First-principles data

r²SCAN run on MgCd2ZnS4 [P3m1], +2% uniaxial strain along [1-100], other dimensions held finished: hole effective mass mh* harmonically averaged over directions = 0.531 m_e, strain energy = 2.256 meV/atom, uniaxial stress (tension positive) = 1.760 GPa
PBE+U run on Sn2SrCaTi4O12 [I4/mmm] finished: hole effective mass mh* harmonically averaged over directions = 0.884 m_e
r²SCAN run on cubic perovskite CsCdF3 [Pm-3m, #221], +1.2% uniaxial strain along [001] (remark: doubtful) finished: hole effective mass mh* harmonically averaged over directions = 1.071 m_e
rev-vdW-DF2 run on HfZr2S6 [P-3m1, #164], +1.5% shear strain between [1-100] and [11-20] finished: hole effective mass mh* harmonically averaged over directions = 0.697 m_e, strain energy = 0.893 meV/atom, shearing stress (τ) = 0.841 GPa
PBE run on AgLi2CuS2 [P-6m2, #187] (remark: doubtful: the gap is so narrow that the bands may be inverted) finished: hole effective mass mh* harmonically averaged over directions = 0.164 m_e
PBEsol run on Mg2ZnO3 [Immm, #71], +3% biaxial strain in the (001) plane (remark: doubtful) finished: hole effective mass mh* harmonically averaged over directions = 2.463 m_e
PBEsol run on Sn2CO6 [C222] (remark: doubtful) finished: hole effective mass mh* harmonically averaged over directions = 5.091 m_e
mBJ run on In2GaYN4 [I-4] finished: hole effective mass mh* harmonically averaged over directions = 2.815 m_e
GLLB-SC run on MgGeO3 [C2/m, #12] (remark: doubtful) finished: hole effective mass mh* harmonically averaged over directions = 1.741 m_e
AM05 run on B1 MgS finished: hole effective mass mh* harmonically averaged over directions = 0.485 m_e
MS2 run on cubic CeO2, -1% biaxial strain in the (111) plane (remark: doubtful) finished: hole effective mass mh* harmonically averaged over directions = 1.354 m_e
PW91 run on InSe, sheet finished: hole effective mass mh* harmonically averaged over directions = 3.684 m_e
PBEsol run on Si2CO6 [C2] finished: hole effective mass mh* harmonically averaged over directions = 2.721 m_e
r²SCAN run on karrooite (MgTi2O5), +1% biaxial strain in the (100) plane (remark: doubtful) finished: hole effective mass mh* harmonically averaged over directions = 1.121 m_e
PBE run on InGa3P4 [R3m, #160], +2.4% biaxial strain in the (11-20) plane finished: hole effective mass mh* harmonically averaged over directions = 0.204 m_e
PBE+U run on TiGeO4 [F-43m] (remark: doubtful) finished: hole effective mass mh* harmonically averaged over directions = 2.323 m_e
r²SCAN run on HfSnO4 [Pmma, #51], -4.5% biaxial strain in the (100) plane, other dimensions held finished: hole effective mass mh* harmonically averaged over directions = 3.678 m_e, strain energy = 79.17 meV/atom, average in-plane stress (σxx + σyy)/2 (tensile > 0) = -15.06 GPa
SCAN run on Ga4Te2SeS [Pm, #6] finished: hole effective mass mh* harmonically averaged over directions = 0.254 m_e
LDA run on CdMgW2O8 [P2] (remark: doubtful) finished: hole effective mass mh* harmonically averaged over directions = 1.991 m_e
LAK run on Rb2CsScF6 [I4/m], +2.4% biaxial strain in the (110) plane, other dimensions held (remark: doubtful) finished: hole effective mass mh* harmonically averaged over directions = 4.368 m_e
PBEsol run on CdSnO3 [C2/m, #12] (remark: doubtful) finished: hole effective mass mh* harmonically averaged over directions = 2.965 m_e
PBEsol run on In3AlN4 [C2/m, #12] finished: hole effective mass mh* harmonically averaged over directions = 0.833 m_e
PBE+D3(BJ) run on WMo3S8 [P-6m2], +2% biaxial strain in the (0001) plane, other dimensions held finished: hole effective mass mh* harmonically averaged over directions = 0.658 m_e, strain energy = 11.60 meV/atom, average in-plane stress (σxx + σyy)/2 (tensile > 0) = 5.397 GPa
PBE run on HfSi6C7 [R3m, #160] finished: hole effective mass mh* harmonically averaged over directions = 0.956 m_e